Computed values

Hf2Nb2C3 in P4/mmm / r2SCAN / magnetization M: 0.00 μB/atom
YCuSe2 in P2_1/c / r2SCAN / magnetization M: 0.00 μB/atom
ScNiP in P-6m2 / r2SCAN / magnetization M: 0.00 μB/atom
Tl2O2(CO3) in Cmcm / r2SCAN+rVV10 / magnetization M: 0.00 μB/atom
YAgO2 in R-3m / HSE06 / magnetization M: 0.00 μB/atom
Sr4Cu13 in R-3m / PBE / magnetization M: 0.00 μB/atom
Mg2AlO2(BO3) in Pbam / r2SCAN / magnetization M: 0.00 μB/atom
Pb2LuNbO6 in R3 / r2SCAN / magnetization M: 0.00 μB/atom
NaCa2Cu2Si2 in Immm / r2SCAN / magnetization M: 0.00 μB/atom
U2ScTiSi2 in P4/nmm / r2SCAN (remark: the magnetic order is undecided) / magnetization M: 0.28 μB/atom
TlAgI2 in I4/mcm / r2SCAN+rVV10 / magnetization M: 0.00 μB/atom
RaCeN2 in R-3m / r2SCAN / magnetization M: 0.00 μB/atom
YI3 in Cmcm / optB86b-vdW / magnetization M: 0.00 μB/atom
BeCo2O4 in P6_3mc / r2SCAN / magnetization M: 0.00 μB/atom
SrSn3S4 in Cmc2_1 / r2SCAN / magnetization M: 0.00 μB/atom
Y2AsI2 in R-3m / vdW-DF-cx / magnetization M: 0.00 μB/atom
SrAlH4Cl in Pmmn / PBE / magnetization M: 0.00 μB/atom
La3Pt4Cu4 in Immm / r2SCAN / magnetization M: 0.00 μB/atom
EuRh6Sb4 in P-6m2 / r2SCAN (remark: the magnetic order is undecided) / magnetization M: 0.00 μB/atom
Ba4ZnO2N2 in I4/mmm / r2SCAN+rVV10 / magnetization M: 0.00 μB/atom
ZnS in C2/m / r2SCAN / magnetization M: 0.00 μB/atom
ordered ZnTe0.2Se0.8 in I-4m2 / r2SCAN+rVV10 / magnetization M: 0.00 μB/atom
L12 Zr3Al / r2SCAN+rVV10 / magnetization M: 0.00 μB/atom
CaLa2Cu3Si3 in P-6m2 / r2SCAN / magnetization M: 0.00 μB/atom